Compound, System, Functional, Remark, Iridium–hydrogen bond length [Å], Ir-Ir bond length (min) [Å], Maximum Ir–Ir bond length [Å]
Ir(111) slab with a p(2×2) array of O adatoms in threefold fcc positions (¼ monolayer), "surface Ir atom (bonded to H and 9 Ir; 1.2 Å below the adsorbate-free surface's top heavy atom) beside intact adsorbed SiHMe3, at a coverage of 0.98/nm²", r2SCAN+rVV10, "at best metastable, as a reacted form is lower", 1.66, 2.72, 2.74